With GGA-PBEsol, we obtain for the (100) surface of PtNiSi2 in Pmn21 (10.5 Å film) a density of states within about 0.2 eV of the Fermi level of 0.354 states/eV per atom.

With DFT-LDA, we obtain for a (10-10)-cut slab of Ti (roughly 14 angstroms thick) a density of states within about 0.2 eV of the Fermi level of 1.243 states/eV per atom.

With WC, we obtain for a (11-20) slab of hexagonal close-packed Re (t_film = 9.7 Å) a density of states within about 0.2 eV of the Fermi level of 0.708 states/eV per atom.

Calculations on a (001) slab of S in Cmmm (t_film = 15.5 Å) with PBE+D3(BJ) yield a density of states within about 0.2 eV of the Fermi level of 0.445 states/eV per atom.